BN (F-43m) (+2.4% uniaxial strain along [110]) was studied in WC, where its mean electron mass equals 0.38 m_e.
GaBP2 (P3m1) (+3.6% biaxial strain in the (0001) plane) was studied in GW (G0W0 from LDA), where its calculated smallest direct gap equals 1.388 eV.
Within SevenNet-l3i5 (machine-learned potential), CaCP2 (#166) (remark: doubtful: it relaxed to a cell whose proportions differ from the given one's by over 8%) is found to have an energy of formation of -0.3 eV/atom.
Within DFT (PBEsol), TiMoN (#109) (remark: doubtful) is found to have a Poisson's ratio (Hill average) of 0.301 and a longitudinal speed of sound in a polycrystal of 6.446 km/s.
alpha-AlF3 was studied in DFT (PBEsol), where its lowest optical phonon at the zone centre (negative if imaginary) equals 97.41 cm⁻¹, its mean lattice thermal conductivity at 300 K equals 17.26 W/(m K), its lattice thermal conductivity across the c axis at 300 K equals 15.64 W/(m K), its lattice thermal conductivity along the c axis at 300 K equals 20.49 W/(m K) and its mean lattice thermal conductivity at 300 K with a single isotope of each element equals 17.26 W/(m K). When AlF3 (phase not stated) is measured, the thermal conductivity is 0.31 W/(m K) (cross-plane, 0.194-0.544 um film on sapphire).
Within SevenNet-0 (machine-learned potential), LiBaAs (#187) is found to have a lowest optical phonon at the zone centre (negative if imaginary) of 36.92 cm⁻¹.
Within DFT (PBEsol), rock-salt ZrC (Fm-3m) is found to have a density of states within about 0.2 eV of the Fermi level of 0.153 states/eV per atom, a mean Fermi velocity of 5.631 10⁵ m/s, a shear modulus (Hill average) of 171.6 GPa, a Young's modulus (Hill average) of 414.6 GPa, an elastic constant C11 of 499.6 GPa and an elastic constant C12 of 105.2 GPa. Experimentally, it has a shear modulus of 172 GPa (single crystal, 298 K), a Young's modulus of 395 GPa (298 K), a C11 of 472 GPa (rock salt, single crystal) and a C12 of 98.7 GPa (cubic, single crystal, 298 K).
Within DFT (r2SCAN), Sc3InB (Pm-3m) (on the lattice of Sc3InN) is found to have a phonon-limited resistivity at 300 K of 78 μΩ cm.
Within DFT (r2SCAN), TiMo3 (P4/mmm) is found to have an elastic constant C13 of 142.2 GPa, an elastic constant C33 of 350.0 GPa, an elastic constant C44 of 73.32 GPa, a Drude plasma energy (mean over directions) of 7.158 eV, a Drude plasma energy (in the basal plane) of 7.392 eV and a Drude plasma energy (along c) of 6.665 eV.
Mg3NF3 (#221) (+2.4% (111) biaxial strain, out-of-plane dimension fixed) was studied in DFT (PBEsol) (remark: without LO-TO splitting), where its top optical phonon equals 544 cm-1.
TaW2 (#139) was studied in DFT (PBEsol), where its density equals 18.71 g/cm³, its mean distance to the nearest neighbour equals 2.743 Å, its lattice constant a equals 3.184 Å, its lattice constant c equals 9.603 Å and its mean distance from the W site to its 8 nearest neighbours equals 2.753 Å.
Within PET-OMAD-S (machine-learned potential), TiNbC2 (#141) is found to have a bulk modulus of 255 GPa.
Within PET-OMAD-S (machine-learned potential), Zr2NbCN2 (I4mm) is found to have an elastic constant C44 of 116.6 GPa, a Poisson's ratio (Hill average) of 0.253, a longitudinal speed of sound in a polycrystal of 7.672 km/s, a transverse speed of sound in a polycrystal of 4.409 km/s and an elastic Debye temperature of 643.5 K.
Within DFT-LDA, zinc-blende CdSe (#216) (pressure: 1 GPa) is found to have a calculated band gap of 0.4 eV. When CdSe (sphalerite, F-43m) at ambient pressure is measured, the band gap is 1.7 eV (300 K, direct).
cubic perovskite CsCaBr3 (Pm-3m) was studied in r2SCAN+rVV10, where its volume equals 36 Å³/atom.
WGeC2 (#160) (with the lattice vectors of WSiC2) was studied in DFT (r2SCAN), where its density of states within about 0.2 eV of the Fermi level equals 0.310 states/eV per atom, its mean Fermi velocity equals 4.380 10⁵ m/s, its Drude plasma energy (mean over directions) equals 3.982 eV, its Drude plasma energy (in the basal plane) equals 4.301 eV, its Drude plasma energy (along c) equals 3.249 eV and its resistivity times mean free path, ρλ (mean over directions) equals 14.85 10⁻¹⁶ Ω m².